Q: What does r2SCAN meta-GGA give for rhombohedral ordered Mg$_{2}$Sn$_{0.5}$Si$_{0.5}$ (R$\bar{3}$m, No. 166)?
A: The formation energy relative to the convex hull is 20 meV/atom, the atomization energy per atom is 2.67 eV/atom, the ρ$_{calc}$ is 2.88 g/cc and the spin-orbit-corrected formation energy per atom is -0.212 eV/atom.

Task: estimate the r2SCAN meta-GGA result for hexagonal ScZr$_{3}$Ti$_{2}$ (P$\bar{6}$2m, No. 189).
Answer: average Bader charge of Sc 1.17 e, average Bader charge of Zr -0.31 e and average Bader charge of Ti -0.12 e

Task: estimate the r²SCAN+rVV10 result for trigonal SrLaRh (P3m1, No. 156).
Answer: ρλ along the worst axis 51.3 ×10⁻¹⁶ Ω m²

Task: estimate the r²SCAN + SOC result for Cs2TlFeO4 (I-4).
Answer: magnetocrystalline anisotropy K -0.11 MJ/m³ and magnetocrystalline anisotropy energy -0.12 meV per magnetic atom

Q: What does r2SCAN meta-GGA give for AuCa2SrN (P4/mmm, tetragonal)?
A: The EFG tensor eigenvalue V$_{zz}$ for Sr is -18.8 ×10²¹ V/m², the quadrupole asymmetry parameter for strontium is 0.00, the Sr quadrupolar coupling constant C$_{Q}$ (absolute value) is 139 MHz, the maximum strontium nuclear quadrupole resonance (NQR) frequency is 23.2 MHz, the EFG tensor eigenvalue V$_{zz}$ for Ca is -11.3 ×10²¹ V/m² and the quadrupole asymmetry parameter for calcium is 0.10.

Q: What does r2SCAN meta-GGA give for orthorhombic Sr$_{4}$RhCu$_{3}$ (Pmm2, No. 25)?
A: The EFG tensor eigenvalue V$_{zz}$ for Rh is 3.28 ×10²¹ V/m² and the quadrupole asymmetry parameter for rhodium is 0.14.

Task: estimate the r2SCAN meta-GGA result for tetragonal NdCoGe$_{3}$ (I4mm, No. 107).
Answer: Nd 5d PDOS at E$_{F}$ (states/eV/Nd atom) 0.25, Co 3d PDOS at E$_{F}$ (states/eV/Co atom) 0.59, Ge 4s PDOS at E$_{F}$ (states/eV/Ge atom) 0.045 and Ge 4p PDOS at E$_{F}$ (states/eV/Ge atom) 0.20

Task: estimate the r2SCAN meta-GGA result for Au2PbBi (Amm2).
Answer: Au–Au nearest-neighbor distance 2.91 Å, minimum Au–Bi interatomic distance 2.93 Å and minimum Au–Pb interatomic distance 2.93 Å